DFT results

Co (Fm-3m), O migration by the interstitial mechanism, ferromagnetic, at the highest saddle for diffusion in three dimensions, O next to 4 Co by RPBE => Bader charge of O -1.00 e, Bader volume of O 8.1 Å³, magnetic moment of O 0.19 μB, change in total magnetic moment from the perfect crystal -0.2 μB